DFT results

Compound & Space group & System & Functional & Result & measured \\
\hline
SrPdGe3 & I4mm & - & anisotropic Eliashberg theory in r²SCAN & superconducting temperature by anisotropic Eliashberg theory in r2SCAN 1.3 K & superconducting temperature 1.5 K (BaNiSn3 type, polycrystal, resistivity) \\
W2O3SBr4 & Cm & - & r²SCAN+rVV10 & density 5.11 g/cm³; energy above competing phases 82 meV/atom; cohesive energy 4.68 eV/atom & - \\
RuRhP2 & P2_1/m & pair: Rh Ru & PET-MAD, in a cluster expansion on structures that the potential relaxed and DFT didn't & share of antisites at 1000 K by a learned potential's cluster expansion 50 %; ordering energy by a learned potential's cluster expansion -3 meV per atom & - \\
Sr5As3 & P6_3/mcm & - & r²SCAN+rVV10 & formation energy -1.29 eV/atom & - \\
LiBaP & P2_13 & - & r²SCAN+rVV10 & magnetic moment 0.00 μB/atom & - \\
KTeS & I-42d & - & DFT-HSE06 & calculated band gap 1.60 eV & - \\
HgWO4 & P2/c & - & G0W0 with spin-orbit coupling & calculated band gap 3.37 eV & - \\
LiCdBS3 & P1 & wavelength: 1550 & crystal optics for second-harmonic generation (r²SCAN's bands, shifted to HSE06's gap) & walk-off of the best phase-matched direction at 1550 nm 5.0 degrees; birefringence at 1550 nm 0.256; shortest phase-matched harmonic 337 nm & - \\
moly disulfide (MoS2) & P6_3/mmc & - & HSE06+D3 & magnetic moment 0.00 μB/atom & - \\
BaPb(BO3)2 & R-3 & - & DFT-r2SCAN & formation energy -2.32 eV/atom & - \\
CaCuSi & P-6m2 & - & r²SCAN with the coupling to phonons & Sommerfeld coefficient γ in r2SCAN 4.42 mJ/(mol K²) & - \\
WGa4 & Im-3m & - & DFT-r2SCAN & calculated band gap 0.00 eV & - \\
Sr2GaGeN & P21/m & - & r²SCAN+rVV10 & density 4.78 g/cm³; energy above competing phases -53 meV/atom; cohesive energy 4.00 eV/atom & - \\
Cs2PbGeBr6 & P-3m1 & - & r²SCAN+rVV10 & volume 36.6 Å³/atom & - \\
ZnBeBr4 & I-4 & - & DFT-r2SCAN & highest vibration at Γ, without the longitudinal shift 472 cm⁻¹; strongest Raman line between 120 and 400 cm⁻¹ 142 cm⁻¹; scattering efficiency of the strongest Raman line between 120 and 400 cm⁻¹ 184.0 10⁻⁹ per cm and steradian; scattering efficiency of all the Raman lines between 120 and 400 cm⁻¹, longitudinal ones aside 226.9 10⁻⁹ per cm and steradian; share of the strongest Raman line between 120 and 400 cm⁻¹ in the spectrum's area 50 % & - \\
Hf2NF2 & P-3m1 & - & r²SCAN+rVV10 & density 10.93 g/cm³; energy above competing phases 350 meV/atom; cohesive energy 6.54 eV/atom; states at Fermi level 0.20 per eV per atom & - \\